Calculated properties

formula	symmetry	method	result
orthorhombic Pd₂PtAg₅	No. 71	DFT (r2SCAN)	imaginary dielectric function ε2 (interband only) at 3 eV 9.7; imaginary dielectric function ε2 (interband only) at 5 eV 4.2
monoclinic Cu₂AgGa₈	No. 12	DFT (r2SCAN)	imaginary dielectric function ε2 (interband only) at 0.5 eV 187; imaginary dielectric function ε2 (interband only) at 0.75 eV 117; imaginary dielectric function ε2 (interband only) at 1 eV 72; imaginary dielectric function ε2 (interband only) at 1.25 eV 51; imaginary dielectric function ε2 (interband only) at 1.5 eV 41; imaginary dielectric function ε2 (interband only) at 2 eV 28
orthorhombic La₃Mg₄Ga₄	No. 71	DFT (r2SCAN)	imaginary dielectric function ε2 (interband only) at 3 eV 9.6; imaginary dielectric function ε2 (interband only) at 5 eV 6.5
hexagonal Ni₃Al₂	No. 194	DFT (r2SCAN)	imaginary dielectric function ε2 (interband only) at 0.5 eV 141; imaginary dielectric function ε2 (interband only) at 0.75 eV 67; imaginary dielectric function ε2 (interband only) at 1 eV 45; imaginary dielectric function ε2 (interband only) at 1.25 eV 40; imaginary dielectric function ε2 (interband only) at 1.5 eV 34; imaginary dielectric function ε2 (interband only) at 2 eV 19
tetragonal Os₂Al₃	No. 139	DFT (r2SCAN)	imaginary dielectric function ε2 (interband only) at 0.5 eV 23; imaginary dielectric function ε2 (interband only) at 0.75 eV 4.6; imaginary dielectric function ε2 (interband only) at 1 eV 2.8; imaginary dielectric function ε2 (interband only) at 1.25 eV 3.8; imaginary dielectric function ε2 (interband only) at 1.5 eV 6.3; imaginary dielectric function ε2 (interband only) at 2 eV 9.9
Ti2Pd5	C2/c	DFT (r2SCAN)	imaginary dielectric function ε2 (interband only) at 3 eV 24; imaginary dielectric function ε2 (interband only) at 5 eV 7.8
VRh4Pt3	I4/mmm	DFT (r2SCAN)	imaginary dielectric function ε2 (interband only) at 0.5 eV 192; imaginary dielectric function ε2 (interband only) at 0.75 eV 138; imaginary dielectric function ε2 (interband only) at 1 eV 94; imaginary dielectric function ε2 (interband only) at 1.25 eV 80; imaginary dielectric function ε2 (interband only) at 1.5 eV 64; imaginary dielectric function ε2 (interband only) at 2 eV 36
tetragonal CuInGa	No. 129	DFT (r2SCAN)	imaginary dielectric function ε2 (interband only) at 0.5 eV 91; imaginary dielectric function ε2 (interband only) at 0.75 eV 48; imaginary dielectric function ε2 (interband only) at 1 eV 27; imaginary dielectric function ε2 (interband only) at 1.25 eV 17; imaginary dielectric function ε2 (interband only) at 1.5 eV 15; imaginary dielectric function ε2 (interband only) at 2 eV 40
monoclinic Sr₂AlGe₂	No. 12	DFT (r2SCAN)	imaginary dielectric function ε2 (interband only) at 0.5 eV 38; imaginary dielectric function ε2 (interband only) at 0.75 eV 25; imaginary dielectric function ε2 (interband only) at 1 eV 12; imaginary dielectric function ε2 (interband only) at 1.25 eV 8.3; imaginary dielectric function ε2 (interband only) at 1.5 eV 7.1; imaginary dielectric function ε2 (interband only) at 2 eV 13
hexagonal SrPt₃Bi₃	No. 176	r2SCAN+rVV10	imaginary dielectric function ε2 (interband only) at 3 eV 12; imaginary dielectric function ε2 (interband only) at 5 eV 8.1
TaNbW	C2/m	DFT (r2SCAN)	imaginary dielectric function ε2 (interband only) at 3 eV 20; imaginary dielectric function ε2 (interband only) at 5 eV 21
orthorhombic CuAu₈Si₂	No. 71	DFT (r2SCAN)	imaginary dielectric function ε2 (interband only) at 3 eV 8.7; imaginary dielectric function ε2 (interband only) at 5 eV 5.7
tetragonal ZrCu₂	No. 139	DFT (r2SCAN)	imaginary dielectric function ε2 (interband only) at 0.5 eV 44; imaginary dielectric function ε2 (interband only) at 0.75 eV 35; imaginary dielectric function ε2 (interband only) at 1 eV 33; imaginary dielectric function ε2 (interband only) at 1.25 eV 27; imaginary dielectric function ε2 (interband only) at 1.5 eV 27; imaginary dielectric function ε2 (interband only) at 2 eV 26
HfIrPdGa	F-43m	DFT (r2SCAN)	imaginary dielectric function ε2 (interband only) at 0.5 eV 48; imaginary dielectric function ε2 (interband only) at 0.75 eV 61; imaginary dielectric function ε2 (interband only) at 1 eV 41; imaginary dielectric function ε2 (interband only) at 1.25 eV 10; imaginary dielectric function ε2 (interband only) at 1.5 eV 12; imaginary dielectric function ε2 (interband only) at 2 eV 9.5
Ti2Ni2In	P4/mbm	DFT (r2SCAN)	imaginary dielectric function ε2 (interband only) at 3 eV 14; imaginary dielectric function ε2 (interband only) at 5 eV 8.6
orthorhombic YRhAl₃	No. 62	DFT (r2SCAN)	imaginary dielectric function ε2 (interband only) at 3 eV 12; imaginary dielectric function ε2 (interband only) at 5 eV 8.9
monoclinic Y₆PdSe₂S₃	No. 12	DFT (r2SCAN)	imaginary dielectric function ε2 (interband only) at 3 eV 3.7; imaginary dielectric function ε2 (interband only) at 5 eV 5.5
Er2ReC2	Pnma	DFT (r2SCAN)	imaginary dielectric function ε2 (interband only) at 0.5 eV 24; imaginary dielectric function ε2 (interband only) at 0.75 eV 19; imaginary dielectric function ε2 (interband only) at 1 eV 16; imaginary dielectric function ε2 (interband only) at 1.25 eV 15; imaginary dielectric function ε2 (interband only) at 1.5 eV 19; imaginary dielectric function ε2 (interband only) at 2 eV 14
trigonal YMgPd₂Ga₂	No. 164	DFT (r2SCAN)	imaginary dielectric function ε2 (interband only) at 3 eV 6.6; imaginary dielectric function ε2 (interband only) at 5 eV 6.8
Pt2AuIn2	P4/mbm	DFT (r2SCAN)	imaginary dielectric function ε2 (interband only) at 3 eV 9.3; imaginary dielectric function ε2 (interband only) at 5 eV 7.2
tetragonal Zr₄Zn₃Al	No. 123	DFT (r2SCAN)	imaginary dielectric function ε2 (interband only) at 0.5 eV 60; imaginary dielectric function ε2 (interband only) at 0.75 eV 43; imaginary dielectric function ε2 (interband only) at 1 eV 31; imaginary dielectric function ε2 (interband only) at 1.25 eV 25; imaginary dielectric function ε2 (interband only) at 1.5 eV 26; imaginary dielectric function ε2 (interband only) at 2 eV 18
cubic Li₂CuSn	No. 216	DFT (r2SCAN)	imaginary dielectric function ε2 (interband only) at 0.5 eV 40; imaginary dielectric function ε2 (interband only) at 0.75 eV 8.7; imaginary dielectric function ε2 (interband only) at 1 eV 3.2; imaginary dielectric function ε2 (interband only) at 1.25 eV 1.7; imaginary dielectric function ε2 (interband only) at 1.5 eV 1.0; imaginary dielectric function ε2 (interband only) at 2 eV 0.54
hexagonal ScWC₂	No. 194	DFT (r2SCAN)	imaginary dielectric function ε2 (interband only) at 3 eV 19; imaginary dielectric function ε2 (interband only) at 5 eV 10
tetragonal Cr₅Rh	No. 123	DFT (r2SCAN)	imaginary dielectric function ε2 (interband only) at 3 eV 22; imaginary dielectric function ε2 (interband only) at 5 eV 14